Simulation summary

K2Al2Ti3O10 (C2/m) by r2SCAN+rVV10 -> density ρ 3.68 g cm⁻³, signed distance to the hull of all other phases (positive above) 72 meV atom⁻¹, cohesive energy 6.19 eV/atom
TaNbS4 (R3m) by r2SCAN+rVV10 -> magnetic moment 0.25 Bohr magnetons per atom
tetragonal KCd2BS4 (I-42m, No. 121) by HSE06 -> theoretical direct band gap 2.31 eV
Hg2SiTe4 (I-4) by r2SCAN -> atomic volume 33.0 Å³/atom
LaSbSe (P4/nmm) by PBE -> ΔE_f -1.53 eV/atom
cubic Cs2SBr6 (Fm-3m, No. 225) by DD-RSH-CAM with spin-orbit coupling -> theoretical E_gap 2.95 eV
Rb3As7 (Cc) by r2SCAN+rVV10 -> magnetic moment 0.00 Bohr magnetons per atom
orthorhombic TiNi2Be3 (Pmn2_1, No. 31) by r2SCAN -> magnetic moment 0.00 Bohr magnetons per atom
tetragonal CdInAlSe4 (I-4, No. 82) by r2SCAN+rVV10 -> magnetic moment 0.00 Bohr magnetons per atom
CsHfO2F (P4/mmm) by HSE06 -> theoretical E_gap 4.30 eV
RbCuThS3 (Cmcm) by r2SCAN -> magnetic moment 0.00 Bohr magnetons per atom
monoclinic Sc3Ta2N6 (C2/m, No. 12) by r2SCAN -> K_0 220 GPa